DFT results

* monoclinic HfO₂ (space group P2₁/c), Ca substitutional on Hf complexed with a S substitutional on O, charge +1, spin 1/2, on the O site with 3 Hf at a mean 2.08 Å, about C1 symmetry, nucleus: O with 3 Hf at 2.04 to 2.13 Å, 2.62 Å from the atom with the most spin: HSE06 (remark: this charge is never the stable one) isotropic ¹⁷O hyperfine coupling a -11.3 MHz, axial ¹⁷O hyperfine coupling b (A∥ = a + 2b) -5.73 MHz, quadrupole coupling eQVzz/h of ¹⁷O 0.90 MHz, field-gradient asymmetry η 0.58, net spin on the atom (in its Voronoi cell) 0.036 electrons, net s spin on the atom (in its PAW sphere) 0.002 electrons
* hexagonal La2O3 (space group P-3m1), Si on La's site next to Sr on La's site, charge +1, spin 1/2, about C1 symmetry, nucleus: O with 1 Si at 1.65 Å and 2 La at 2.62 to 2.73 Å, 2.8 Å from the atom with the most spin: DD-PBE0 on HSE06 geometries (remark: a lower, rearranged state exists) isotropic ¹⁷O hyperfine coupling a -11.2 MHz, axial ¹⁷O hyperfine coupling b (A∥ = a + 2b) -10.2 MHz, quadrupole coupling eQVzz/h of ¹⁷O -2.87 MHz, net spin on the atom (in its Voronoi cell) 0.057 electrons
* m-ZrO₂, Ge substitutional on Zr complexed with an O interstitial, charge +1, spin 1/2, about C1 symmetry, nucleus: O with 1 O at 1.32 Å and 2 Zr at 2.21 to 2.84 Å, part of the defect and with the most spin: r2SCAN on HSE06 geometries (remark: in a test radical the isotropic part was over 25% off the all-electron value) isotropic ¹⁷O hyperfine coupling a -55.8 MHz, axial ¹⁷O hyperfine coupling b (A∥ = a + 2b) -76.5 MHz
* ZnO, Cu substitutional on Zn complexed with a Sn substitutional on Zn, charge +2, spin 1/2, about C1 symmetry, nucleus: O with 1 Cu at 1.90 Å and 3 Zn at 1.97 to 2.00 Å, 1.9 Å from the atom with the most spin: PBEsol on HSE06 geometries isotropic ¹⁷O hyperfine coupling a -6.52 MHz, axial ¹⁷O hyperfine coupling b (A∥ = a + 2b) -14.0 MHz, quadrupole coupling eQVzz/h of ¹⁷O -1.61 MHz, net spin on the atom (in its Voronoi cell) 0.084 electrons
* MgO (space group Fm-3m), Hf on Mg's site, charge +1, spin 1/2, about D4h symmetry, nucleus: O with 5 Mg at 2.07 to 2.14 Å and 1 Hf at 2.17 Å, 2.17 Å from the atom with the most spin, mean of 4 alike: HSE06 isotropic ¹⁷O hyperfine coupling a -0.27 MHz, axial ¹⁷O hyperfine coupling b (A∥ = a + 2b) -7.29 MHz, quadrupole coupling eQVzz/h of ¹⁷O 0.95 MHz, field-gradient asymmetry η 0.46, net spin on the atom (in its Voronoi cell) 0.065 electrons, net p spin on the atom (in its PAW sphere) 0.020 electrons
* cubic Y₂O₃, Ge substitutional on Y complexed with a Si substitutional on Y, charge +1, spin 1/2, on the Y site with 6 O at a mean 2.28 Å and the Y site with 6 O at a mean 2.28 Å, about C1 symmetry, nucleus: O with 3 Y at 2.17 to 2.24 Å, 2.59 Å from the atom with the most spin, the lower in isotropic coupling's size of 2 such: HSE06 (remark: this charge is never the stable one) isotropic ¹⁷O hyperfine coupling a -39.7 MHz, axial ¹⁷O hyperfine coupling b (A∥ = a + 2b) -9.63 MHz, quadrupole coupling eQVzz/h of ¹⁷O -1.82 MHz, field-gradient asymmetry η 0.13, net spin on the atom (in its Voronoi cell) 0.073 electrons, net s spin on the atom (in its PAW sphere) 0.005 electrons
* low quartz (SiO₂), Ir at an interstitial site, charge 0, spin 1/2, about C1 symmetry, nucleus: O with 2 Si at 1.63 to 2.03 Å and 1 Ir at 1.97 Å, 1.97 Å from the atom with the most spin: r2SCAN on HSE06 geometries (remark: in a test radical the isotropic part was over 25% off the all-electron value) isotropic ¹⁷O hyperfine coupling a -8.30 MHz, axial ¹⁷O hyperfine coupling b (A∥ = a + 2b) -7.83 MHz
* tetragonal ZrSiO₄ (space group I4₁/amd), Y substitutional on Zr, charge +1, spin 1, about C1 symmetry, nucleus: O with 1 Si at 1.66 Å and 2 Zr at 2.22 to 2.29 Å, 6.87 Å from the atom with the most spin: DD-PBE0 on HSE06 geometries isotropic ¹⁷O hyperfine coupling a -25.0 MHz, axial ¹⁷O hyperfine coupling b (A∥ = a + 2b) -27.8 MHz, net spin on the atom (in its Voronoi cell) 0.335 electrons
* rutile TiO2 (space group P42/mnm), Tc on Ti's site, charge +2, spin 1/2, about C2 symmetry, nucleus: O with 1 Tc at 1.89 Å and 2 Ti at 2.04 to 2.07 Å, 1.89 Å from the atom with the most spin, mean of 4 alike: r2SCAN on HSE06 geometries (remark: in a test radical the isotropic part was over 25% off the all-electron value) isotropic ¹⁷O hyperfine coupling a -4.24 MHz, axial ¹⁷O hyperfine coupling b (A∥ = a + 2b) -10.7 MHz
* beta-Ga₂O₃ (space group C2/m), Ca substitutional on Ga complexed with H at an interstitial site, charge +1, spin 1/2, on the Ga site with 6 O at a mean 2.00 Å, about C1 symmetry, nucleus: O with 3 Ga at 1.86 to 1.95 Å, 2.77 Å from the atom with the most spin: HSE06 isotropic ¹⁷O hyperfine coupling a -7.19 MHz, axial ¹⁷O hyperfine coupling b (A∥ = a + 2b) -6.99 MHz, quadrupole coupling eQVzz/h of ¹⁷O 6.70 MHz, field-gradient asymmetry η 0.14, net spin on the atom (in its Voronoi cell) 0.037 electrons, net s spin on the atom (in its PAW sphere) 0.001 electrons
* bixbyite In2O3 (space group Ia-3), C on O's site next to interstitial H, charge 0, spin 1/2, about C1 symmetry, nucleus: O with 4 In at 2.18 to 2.25 Å and 1 H at 2.19 Å, 2.83 Å from the atom with the most spin: HSE06 (remark: this charge is never the stable one) isotropic ¹⁷O hyperfine coupling a -14.6 MHz, axial ¹⁷O hyperfine coupling b (A∥ = a + 2b) -5.87 MHz, quadrupole coupling eQVzz/h of ¹⁷O 1.38 MHz, field-gradient asymmetry η 0.25, net spin on the atom (in its Voronoi cell) 0.033 electrons, net s spin on the atom (in its PAW sphere) 0.002 electrons
* corundum (Al₂O₃), F substitutional on O complexed with a N substitutional on O, charge +1, spin 1/2, about C1 symmetry, nucleus: O with 4 Al at 1.85 to 2.03 Å, 2.72 Å from the atom with the most spin: r2SCAN on HSE06 geometries (remark: in a test radical the isotropic part was over 25% off the all-electron value) isotropic ¹⁷O hyperfine coupling a -15.3 MHz, axial ¹⁷O hyperfine coupling b (A∥ = a + 2b) -7.47 MHz
* HfZrO₄ (space group Pc), W substitutional on Hf complexed with an O interstitial, polar orthorhombic phase, Hf and Zr in alternate (001) planes, charge -1, spin 1/2, about C1 symmetry, nucleus: O with 1 W at 1.99 Å, 1 Hf at 2.11 Å and 1 Zr at 2.16 Å, part of the defect, 1.99 Å from the atom with the most spin: r2SCAN on HSE06 geometries (remark: in a test radical the isotropic part was over 25% off the all-electron value) isotropic ¹⁷O hyperfine coupling a -9.75 MHz, axial ¹⁷O hyperfine coupling b (A∥ = a + 2b) -7.82 MHz
* tetragonal SrTiO₃, Al substitutional on Ti complexed with a F substitutional on O, charge +1, spin 1/2, on the O site with 4 Sr and 2 Ti at a mean 2.49 Å, about C1 symmetry, nucleus: O with 1 Al at 1.87 Å, 1 Ti at 2.18 Å and 3 Sr at 2.72 to 2.82 Å, with the most spin, mean of 2 alike: r2SCAN on HSE06 geometries (remark: some of the distortion may be the host's own; in a test radical the isotropic part was over 25% off the all-electron value) isotropic ¹⁷O hyperfine coupling a -59.6 MHz, axial ¹⁷O hyperfine coupling b (A∥ = a + 2b) -64.8 MHz
* hafnon (HfSiO₄), Ti substitutional on Hf, charge +1, spin 1/2, about C1 symmetry, nucleus: O with 1 Si at 1.67 Å and 1 Hf at 2.13 Å, with the most spin: PBEsol on HSE06 geometries isotropic ¹⁷O hyperfine coupling a -23.5 MHz, axial ¹⁷O hyperfine coupling b (A∥ = a + 2b) -64.7 MHz, quadrupole coupling eQVzz/h of ¹⁷O -6.08 MHz, net spin on the atom (in its Voronoi cell) 0.422 electrons
* InP, O substitutional on P complexed with a S substitutional on P, charge +1, spin 1/2, about Cs symmetry, nucleus: O with 4 In at 2.30 to 2.31 Å, part of the defect, 2.31 Å from the atom with the most spin: HSE06 (remark: this charge is never the stable one) isotropic ¹⁷O hyperfine coupling a -337 MHz, axial ¹⁷O hyperfine coupling b (A∥ = a + 2b) -1.34 MHz, quadrupole coupling eQVzz/h of ¹⁷O -0.18 MHz, field-gradient asymmetry η 0.47, net spin on the atom (in its Voronoi cell) 0.101 electrons, net s spin on the atom (in its PAW sphere) 0.035 electrons